compound & symmetry & case & functional & remark & result & expt. \\
\hline
trigonal Pt$_{2}$Sn$_{3}$Se$_{10}$ & P$\bar{3}$m1 & - & rev-vdW-DF2 & - & atomic volume 23.8 Å3/atom & - \\
rhombohedral Ga$_{4}$In$_{3}$P$_{4}$As$_{3}$ & R3m & -4.5% (0001) biaxial strain, out-of-plane dimension fixed & DFT-PBEsol & - & calculated band-gap energy 0.28 eV & - \\
hexagonal Ir$_{3}$TiSiGe & P$\bar{6}$m2 & fixed TiNi$_{3}$SiGe cell & mBEEF & - & DOS within ~0.2 eV of E$_{F}$ 0.778 states/eV per atom & - \\
tetragonal Pt$_{5}$CrP & P4/mmm & - & DFT (LDA) & - & atomic volume 14.5 Å3/atom & - \\
tetragonal CuPd$_{2}$Zr & I4/mmm & ε$_{biax}$ = -4.5% in the (110) plane & MS2 & - & DOS within ~0.2 eV of E$_{F}$ 0.407 states/eV per atom; Fermi velocity averaged over the Fermi surface 4.834 10⁵ m/s & - \\
Pd8Te & I4/mmm & +0.75% uniaxial strain along [110] & MACE-MPA-0 (machine-learned potential) & - & atomic volume 16.0 Å3/atom & - \\
monoclinic InAl$_{5}$NP$_{3}$As$_{2}$ & Pm & - & PET-OMAD-S (machine-learned potential) & - & formation energy per atom -0.41 eV atom⁻¹ & - \\
tetragonal Co$_{3}$Ti$_{5}$ & P4/mmm & under 6 GPa pressure & DFT (LDA) & doubtful: the result may owe much to the strain of another method's geometry & spin polarisation near the Fermi level 0.08 %; highest spin moment of any atom 0.168 Bohr magnetons & - \\
A15 wolfram & - & - & AM05 & doubtful: the average over energy may be far from the value at the Fermi level itself, and can even change the other way & DOS within ~0.2 eV of E$_{F}$ 0.355 states/eV per atom & - \\
ScInSi2 & P-3m1 & - & DFT-PBEsol & - & calculated band-gap energy 0.00 eV & - \\
Ba2ZnAl & Imm2 & - & DFT-r2SCAN & - & ρ 4.665 g cm⁻³; mean nearest-neighbour distance 3.045 angstrom & - \\
Ti3SiB & Cmcm & at 6 GPa & DFT-r2SCAN & - & first-shell B bond distance (max.) 2.190 angstrom; ΔV/V$_{0}$ -3.688 % & - \\
trigonal ZrNbSTe$_{3}$ & P3m1 & - & vdW-DF3-opt2 & - & DOS within ~0.2 eV of E$_{F}$ 0.720 states/eV per atom & - \\
LuFeSi & P4/nmm & - & HISS & - & calculated band-gap energy 0.00 eV & - \\
C4H11NO2Te & Pmn21 & - & HSE06+D3(BJ) & - & calculated band-gap energy 4.05 eV & - \\
triclinic TiCaSiGeO$_{7}$ & P1 & - & rigid-ion Morse (force field) & - & lowest zone-center optical phonon frequency (negative if imaginary) 128.5 cm^-1 & - \\
tetragonal AuMoZr$_{2}$ & P4/mmm & - & MACE-MPA-0 (machine-learned potential) & - & G$_{VRH}$ 46.84 GPa; aggregate Young's modulus Y (VRH) 125.2 GPa; elastic stiffness c11 216.7 GPa; elastic stiffness c12 97.86 GPa; elastic stiffness c13 95.30 GPa; elastic stiffness c33 156.2 GPa & - \\
Rh3Ni2 & R-3m & - & DFT-PBEsol & - & calculated band-gap energy 0.00 eV & - \\
MgRh4CoGa2 & P4/mmm & - & DFT-HSE06 & - & net spin moment 0.40 μ_B/atom & - \\
tetragonal FeLaSi & P4/nmm & ε$_{biax}$ = -1.5% in the (100) plane & DFT-r2SCAN & - & calculated band-gap energy 0.00 eV & - \\
trigonal Zn$_{2}$CdO$_{3}$ & P3m1 & - & DFT-r2SCAN & doubtful: the gap is so narrow that the bands may be crossed or inverted & calculated band-gap energy 0.12 eV & - \\
tetragonal GaCuMn$_{2}$N & P4/mmm & - & PET-OMat-S (machine-learned potential) & not the ground state & lowest zone-center optical phonon frequency (negative if imaginary) 88.79 cm^-1 & - \\
monteponite (cadmium monoxide) & - & uniaxial ε_[001] = +2.25%, ε$_{⊥}$ = 0 & DFT-r2SCAN & - & E$_{strained}$ − E$_{unstrained}$ 3.939 meV per atom; uniaxial stress σ (positive in tension) 4.396 GPa & - \\
monoclinic strontium iron niobate & C2/m & +1.2% [010] uniaxial strain & r2SCAN+rVV10 & not the ground state & calculated band-gap energy 0.95 eV & unstrained Sr2FeNbO6 (cubic double perovskite, Fm-3m): band gap = 2.06 eV \\